Simulation summary

* SiO2 on the polar faces of 4H-SiC, O atom (bonded to 1 H at 0.96 Å and 1 Si at 1.60 Å with an angle of 120°; 3.9 Å from the defect's centre; 3.4 Å into the amorphous SiO2 from the interface at the Si face (0001) of 4H-SiC) at interstitial H (charge -1; 4.7 Å into the amorphous SiO2 from the interface at the C face (000-1) of 4H-SiC) in a stack: hybrid DFT (HSE06) (remark: one small model of the interface) intrinsic-atomic-orbital (IAO) charge of O (ground state) -0.85 e
* cyclo[C(CH2CH3)(SiCl3)CHCHCHCH] adsorbed on Si-terminated NiSi2(111): r2SCAN+rVV10//rev-vdW-DF2 (remark: the same calculation in rev-vdW-DF2 missed its lab check) adsorption energy (negative if bound) -1.07 eV, formation energy (against CH4(g), SiH4(g), HCl(g) and H2(g)) 4.40 eV
* *Al(C$_{2}$H$_{5}$)$_{2}$ + *Ta(CH$_{3}$)$_{3}$Cl$_{2}$ → *Al(C$_{2}$H$_{5}$)$_{2}$Cl + *Ta(CH$_{3}$)$_{3}$Cl on Al-terminated Al$_{3}$Ta(110): r2SCAN+rVV10//rev-vdW-DF2 (remark: the same calculation in rev-vdW-DF2 missed its lab check; an adsorbed state has a lower form, perhaps behind a barrier; a lower minimum lies just before the saddle; the top lies below the separated reactants or products) activation barrier from the separately adsorbed reactants -0.86 eV
* CaF2 (Fm-3m), P on F's site: r2SCAN with HSE06 band edges (remark: an unsure finite-size correction; the carriers may be the host's own; a charge may not be stable; the host's gap may be too narrow) transition level above valence band (+6/+4) 1.53 eV, transition level below conduction band (+6/+4) 7.91 eV
* clean Co(0001), Si atom (in H5NSi3; bonded to H and N, and to 3 Co of the surface) of reacted trisilylamine (split into H8NSi3 (on Co) and H (on Co)), coverage 1.19 per nm²: r2SCAN ΔSCF on r2SCAN+rVV10 geometries (remark: not checked against measurements; other products may be lower) core-level Si 2p3/2 binding-energy shift (relative to Si bonded to 3 H and N in gaseous SiH3(NSi2H6), after adding the adsorbate-free surface's work function) -1.75 eV, initial-state part of the Si 2p3/2 shift (relative to Si bonded to 3 H and N in gaseous SiH3(NSi2H6), after adding the adsorbate-free surface's work function) 1.32 eV, final-state (screening) part of the Si 2p3/2 shift (relative to Si bonded to 3 H and N in gaseous SiH3(NSi2H6), after adding the adsorbate-free surface's work function) -3.07 eV
* bare W(110) versus amorphous Si$_{3}$N$_{4}$ with 4.3 NH$_{2}$ and 4.3 NH per nm², initial uptake of HfI4 after the inhibitor 3-hexyne (100 Pa; a layer with a one-molecule gap in each cell wherever it stays), precursor at 10 Pa: transition-state theory on r2SCAN+rVV10 (no better than guessing on published processes) (remark: this method missed its lab check on sticking probabilities; first steps on ideal surfaces, not a film's selectivity; one patch of a glass that a learned potential made; the slab has a lower form; this approach missed its lab check on selectivity; uptake on Si3N4 may be too high; uptake on W(110) may be too high) log10 of the uptake rate on W(110) over that on Si3N4 (150 °C) 0.0, log10 of the uptake rate on W(110) over that on Si3N4 (250 °C) 0.0, log10 of the uptake rate on W(110) over that on Si3N4 (350 °C) 0.0
* the gas-phase dissociation W(CO)5(NH3)⁺ → W(CO)5 + NH3⁺: ωB97M-V//ωB97X-D3(BJ) (remark: not checked against measurements; far from the other functionals) dissociation energy at 0 K 4.35 eV
* bare amorphous InGaZnO4, C atom (in C6H16NSi; bonded to H, 2 C and N; one of 2 alike) of reacted SiH3(NiPr2) (split into C6H16NSi (on Ga and O) and H (on Zn)), coverage 0.86 per nm²: r2SCAN on r2SCAN+rVV10 geometries (remark: one small patch, and a learned potential made the glass; other products may be lower) Bader charge of C (ground state) 0.26 e, Bader charge of C (with the core hole, counting its charge) -0.78 e, adsorbate's gain of Bader electrons with the core hole (which overstates the charge transfer) 0.14, range of the initial-state C 1s shifts over the like atoms (highest less lowest) 0.15 eV